Calculated properties

Task: estimate the r2SCAN+rVV10 result for Br5 Kr2 Nb1 (space group P-1) (nonmagnetic calculation).
Answer: formation enthalpy -0.78 eV atom⁻¹

Q: What does r2SCAN+U give for As1 Ga1 Ni1 O5 (space group C2/c)?
A: The formation enthalpy is -1.62 eV atom⁻¹.

Task: estimate the r2SCAN+rVV10 result for Cu3 Hf1 Li1 S4 (space group P-43m).
Answer: formation enthalpy -0.93 eV atom⁻¹

Q: What does r2SCAN+rVV10 give for Ca1 Se4 Tm2 (space group P2/m)?
A: The formation enthalpy is -2.20 eV atom⁻¹.

Task: estimate the DFT (r2SCAN) result for Ir1 Pb2 (space group Fd-3m).
Answer: formation enthalpy 0.25 eV atom⁻¹

Q: What does HSE06+D3 give for Be1 F1 I1 (space group P21/c)?
A: The formation enthalpy is -1.95 eV atom⁻¹.

Task: estimate the DFT (r2SCAN) result for Cu4 Si6 Zr3 (space group I4/mmm).
Answer: formation enthalpy -0.54 eV atom⁻¹

Task: estimate the DFT (r2SCAN) result for Cl5 Cu4 K1 (space group P21) (nonmagnetic calculation).
Answer: formation enthalpy -0.88 eV atom⁻¹

Task: estimate the DFT (r2SCAN) result for Lu1 Pd3 (space group Pm-3m).
Answer: formation enthalpy -0.92 eV atom⁻¹

Q: What does DFT (r2SCAN) give for Cr3 Hf1 Mg1 N5 (space group P-1)?
A: The formation enthalpy is -1.19 eV atom⁻¹.

Task: estimate the r2SCAN+rVV10 result for NaTlTe2 (space group I4/m).
Answer: formation enthalpy -0.53 eV atom⁻¹

Q: What does DFT-PBE give for Cs3Fe4O7(OH)·H2O (space group P1)?
A: The formation enthalpy is -1.38 eV atom⁻¹.

Q: What does r2SCANh give for ilmenite-type lithium metaarsenate?
A: The formation enthalpy is -1.72 eV atom⁻¹.

Q: What does r2SCAN+D4 give for Nb2 Se3 Te6 Ti4 (space group Cm)?
A: The formation enthalpy is -0.86 eV atom⁻¹.

Task: estimate the r2SCAN+U+rVV10 result for Cs1 Fe1 O2 (space group Cc).
Answer: formation enthalpy -1.79 eV atom⁻¹

Task: estimate the r2SCAN+D4 result for yttrium oxybromide (space group I4/mmm).
Answer: formation enthalpy -3.25 eV atom⁻¹

Task: estimate the DFT (r2SCAN) result for Ni4 Np1 Si1 (space group Cmmm).
Answer: formation enthalpy -0.49 eV atom⁻¹

Q: What does DFT (r2SCAN) give for Cr3 Fe2 Mg1 O8 (space group R-3m)?
A: The formation enthalpy is -2.25 eV atom⁻¹.

Task: estimate the DFT-PBE result for Ge2 Ni3 Pr1 (space group P6/mmm).
Answer: formation enthalpy -0.48 eV atom⁻¹

Q: What does DFT (r2SCAN) give for La1 Ru3 Zn2 (space group P6/mmm)?
A: The formation enthalpy is -0.14 eV atom⁻¹.

Task: estimate the DFT-PBE result for double perovskite Gd2CoMnO6.
Answer: formation enthalpy -2.43 eV atom⁻¹

Task: estimate the hybrid DFT (HSE06) result for KBBF (KBBF) (space group R32).
Answer: formation enthalpy -2.95 eV atom⁻¹

Q: What does hybrid DFT (HSE06) give for Co1 F6 Pt1 (space group R-3)?
A: The formation enthalpy is -1.88 eV atom⁻¹.

Task: estimate the DFT (r2SCAN) result for Li4YbAs2 (space group R-3m).
Answer: formation enthalpy -0.97 eV atom⁻¹